Q: What does DFT-r2SCAN give for arsenic on the sulfur site (As(S)) in corderoite (Hg3S2Cl2) (1 in every 8 substituted)?
A: The ΔE_sub is 1.50 eV.